{"compound": "thortveitite-type Ge₂O₇Sc₂", "system": "vanadium at the Ge position, 1 in 6", "method": "r²SCAN+rVV10", "remark": "doubtful", "calculated widest DOS gap near the Fermi level EF [eV]": 2.695}
{"compound": "BI₁₂Zr₆", "space_group": "R-3", "system": "neutral vacant Zr site, 38-atom cell", "method": "BEEF-vdW", "density of electronic states g(E) within roughly 0.4 eV on either side of the Fermi level [states/eV per atom]": 0.201}
{"compound": "Al₃InP₃Sb", "space_group": "R3m", "method": "r2SCAN", "unit-cell edge length a [Å]": 4.067, "lattice parameter c [Å]": 40.00}
{"compound": "Sc₃Se₂Si", "space_group": "Immm", "system": "(001) surface, 11.5 Å film", "method": "MS-PBEl", "remark": "doubtful: it includes the strain energy of another functional's geometry", "surface energy γ [J/m^2]": 0.71}
{"compound": "AuBaGe₂", "space_group": "Cmcm", "system": "(001) surface, 6.7 Å film", "method": "PBEsol", "work function Φ [eV]": 3.61}
{"compound": "AuSb", "space_group": "Fm-3m", "system": "neutral Sb-on-Au antisite, 32-atom cell", "method": "PBEsol", "average outward displacement of the defect's nearest neighbors [Å]": 0.115, "maximum displacement of a host atom from its unrelaxed position [Å]": 0.115}
{"compound": "Ba₄PPt", "space_group": "C2/c", "method": "HSE06", "remark": "doubtful: it includes the strain energy of another functional's geometry", "heat of formation [eV atom⁻¹]": -0.77}
{"compound": "AlFe₆Ge", "space_group": "P-6m2", "system": "neutral vacant Fe site (site 1 of 2), 24-atom cell, from the pure elements", "method": "SevenNet-0 (machine-learned potential)", "E_f [eV]": 1.05}